Within DFT (r2SCAN), YAgZn10 (Pmmm) is found to have an occupation n_4d per Y atom of 2.9, an occupied Y 4d band centre relative to EF of -2.03 eV, an occupation n_4d per Ag atom of 9.9, an occupied Ag 4d band centre relative to EF of -4.70 eV, an occupation n_3d per Zn atom of 10 and an occupied Zn 3d band centre relative to EF of -7.80 eV.